Compound; Space group; System; Theory; Remark; Result
nitrogen incorporated in place of oxygen in an amorphous In-Zn-O network (In-to-Zn ratio of 1 to 2); -; O site, first-shell Zn at 1.88, 1.92, 1.94 and 2.12 Å in the undefected cell; HSE06 (relaxed in HSE06); "a learned potential made the glass; not checked against measurements, and a related check on crystals missed; the RPA puts such levels lower in energy; one site in one model"; (1−/1+) transition level below the conduction band 0.42 eV
gas-phase reaction Rh(Me-amd)(CO)2 → Rh(CO)2 + Me-amd; -; Me-amd: N,N'-dimethylacetamidinato; a collision-limit estimate on PBE0-D3(BJ); not checked against measurements; "log10 of an upper bound on the high-pressure rate constant in s⁻¹ at 200 °C -19.9; log10 of an upper bound on the high-pressure rate constant in s⁻¹ at 300 °C -12.8; log10 of an upper bound on the high-pressure rate constant in s⁻¹ at 400 °C -7.9"
InGaZnO4 (R3m) with Sb on 6.25% of the In sites (7.7×10²⁰ cm⁻³); -; crystal with Ga and Zn in separate layers, periodic array of neutral dopants, at the undoped r2SCAN lattice, no spin-orbit coupling; TASK on r2SCAN geometries; not checked against measurements; "CB velocity ratio (doped/undoped, corrected for zone folding, at the EF expected for 1 e⁻ per dopant) 0.99; spectral weight retained by the unfolded CB at the energy that one electron per dopant would fill it to 85 %; fraction of conduction-band weight on antimony at the level one electron per dopant would fill to 2.3 %; wavefunction weight of the undoped conduction band on the replaced atom, at the nominal Fermi level for one electron per impurity atom 1.7 %"
clean monoclinic HfO2(-111) surface; -; one impact of a neutral 25 eV H atom, target at 0 K, bombarded at normal incidence, line of incidence 0.80 Å from O (1.2 Å below the surface) and 1.59 Å from Hf (1.2 Å below), depth zero at the highest host atom, negative on the vacuum side; r2SCAN molecular dynamics; one trajectory, not a mean; "instantaneous projectile kinetic energy (t = 5.7 fs) 22.50 eV; instantaneous projectile kinetic energy (t = 6.7 fs) 23.97 eV; instantaneous projectile kinetic energy (t = 13.3 fs) 23.59 eV; instantaneous projectile kinetic energy (t = 16 fs) 15.75 eV; instantaneous projectile kinetic energy (t = 19.3 fs) 23.07 eV; instantaneous projectile kinetic energy (t = 25 fs) 21.81 eV"
β-silicon nitride; No. 176; phosphorus replacing nitrogen, N sublattice position coordinated by 3 Si atoms, mean separation 1.74 Å, total spin magnetization 0 μB (charge state 0), 1 μB (charge state -1); HISS; "one charge is never the lowest (negative U); this method missed its lab check"; "(1−/0) acceptor level above the valence band 5.90 eV; (1−/0) acceptor level below the conduction band 0.72 eV"
3C-SiC:Sb (F-43m, [Sb] = 3.0×10²¹ cm⁻³, 6.25% of Si sites); -; periodically doped with neutral impurities, r2SCAN cell parameters from before doping, excluding SOC; TASK on r2SCAN geometries; the same calculation in HSE06 missed its lab check; "theoretical band gap change of the undoped host at the same electron concentration in a jellium background -0.087 eV; electron optical mass in the jellium-doped pure host at equal carrier density 0.382 m_e; bare free-carrier plasmon energy of the impurity-free host with the same number of added electrons in jellium 3.30 eV"
bare Ru(0001) surface; -; "C atom (in C10H24N3W; bonded to 3 H and C; one of 6 alike) of reacted W(NtBu)2(NMe2)2 (split into C10H24N3W (on Ru) and C2H6N (on Ru)), adsorption density 0.63 nm⁻²"; r2SCAN ΔSCF on r2SCAN+rVV10 geometries; "not checked against measurements; other products may be lower"; initial-state part of the C 1s shift (relative to C bonded to 3 H and C in gaseous W(NtBu)2(NMe2)2, after adding the adsorbate-free surface's work function) 1.80 eV
diamond cubic Si; Fd-3m; interstitial N, net spin 0 μB at charge +1 and 1 μB at charge 0; HSE06 hybrid DFT; -; "mass-weighted atomic displacement between the relaxed +1 and 0 charge states 1.89 amu^½ Å; largest shift in atomic position between the relaxed +1 and 0 charge states 0.33 Å"
gas-phase electron-impact dissociative ionization Si(SiH3)3 + e⁻ → SiH3⁺ + Si(SiH3)2 + 2e⁻; -; -; PBE0-D3(BJ)//ωB97X-D3(BJ); not checked against measurements; thermodynamic threshold energy at 0 K 11.04 eV
wurtzite gallium nitride; No. 186; nitrogen–gallium divacancy, total spin moment of 1 μB in the +1 charge state and 0 μB in the 0 charge state; HSE06 hybrid DFT; -; "mass-weighted atomic displacement between the relaxed +1 and 0 charge states 1.75 amu^½ Å; largest shift in atomic position between the relaxed +1 and 0 charge states 0.11 Å"
the reaction HCN* → CH* + N* on Si-terminated PtSi(011) (axes b < a < c); -; -; harmonic transition-state theory on optB88-vdW//rev-vdW-DF2; "the same calculation in rev-vdW-DF2 missed its lab check on barriers; the surface itself rearranges; a much lower path may exist"; "log10(k1/s⁻¹), forward step, T = 200 °C -7.3; log10(k1/s⁻¹), forward step, T = 300 °C -3.8; log10(k1/s⁻¹), forward step, T = 400 °C -1.3; log10 of the reactive sticking coefficient at 300 °C -11.0"
Mo5Si3 (pentamolybdenum trisilicide); No. 140; vacancy on the molybdenum sublattice, crystallographic Mo site with multiplicity 4 and Wyckoff letter b; PBEsol + defect scattering theory; not checked against measurements; Δρ0,avg/c in the dilute limit 39.7 μΩ cm per at.%